HfZrN2F2 in P-4m2, tetragonal, ε_[110] = +2%, uniaxial by HSE06@PBE => theoretical smallest direct gap 5.142 eV
Pb4Hg4S7Se in Cm by PET-OMat-S (machine-learned potential) (remark: without LO-TO splitting) => top zone-centre optical mode 257 cm⁻¹